Compound, Theory, Remark, Cu–V pair migration energy along [1-10] (Al sites) [eV], Cu–V pair migration energy along [11-3] (Al sites) [eV], Diffusion barrier of the Cu interstitial or interstitialcy along [1-10] [eV]
Cu migration along the fcc Al Σ11 (332)[1-10] symmetric tilt GB, RPBE, the same calculation in r2SCAN missed its lab check, 0.45, 0.79, 0.52